## C13H10N4Te5 (C2), -0.75% biaxial strain in the (010) plane
HSE06+D3 results
longest C–X distance (X = first-shell neighbor): 1.416 Å